Calculated properties

## FeRh7 [Fm-3m]
r²SCAN results
plasma frequency: 6.25 eV
rms Fermi velocity: 4.50 ×10⁵ m/s
resistivity times mean free path: 6.19 ×10⁻¹⁶ Ω m²

## SrMg2Ga4Al [R-3m]
r²SCAN results
plasma frequency: 5.71 eV
rms Fermi velocity: 8.83 ×10⁵ m/s
resistivity times mean free path: 14.2 ×10⁻¹⁶ Ω m²
lowest plasma frequency: 2.78 eV
highest plasma frequency: 6.71 eV
resistivity times mean free path along best axis: 10.6 ×10⁻¹⁶ Ω m²

## CaLa2GaO [P4/mmm]
r²SCAN results
plasma frequency: 3.03 eV
rms Fermi velocity: 4.18 ×10⁵ m/s
resistivity times mean free path: 23.9 ×10⁻¹⁶ Ω m²
lowest plasma frequency: 2.47 eV
highest plasma frequency: 3.27 eV
resistivity times mean free path along best axis: 20.9 ×10⁻¹⁶ Ω m²

## Sc2FeAu [P4/mmm]
r²SCAN results
plasma frequency: 5.52 eV
rms Fermi velocity: 4.79 ×10⁵ m/s
resistivity times mean free path: 9.18 ×10⁻¹⁶ Ω m²
lowest plasma frequency: 4.87 eV
highest plasma frequency: 5.82 eV
resistivity times mean free path along best axis: 7.79 ×10⁻¹⁶ Ω m²